Calculated properties

PBEsol run on Co1 P1 Te1 (#198) finished: ΔHf = -0.38 eV atom⁻¹
PBEsol run on Ca5Pt2 (C2/c) finished: ΔHf = -0.66 eV atom⁻¹
revTPSS run on MgZrTiO5 (Cmc21) (remark: doubtful: it includes the strain energy of another functional's geometry) finished: ΔHf = -3.10 eV atom⁻¹
HSE06 run on TiPdAl (P63/mmc) (remark: doubtful: it includes the strain energy of another functional's geometry) finished: ΔHf = -0.76 eV atom⁻¹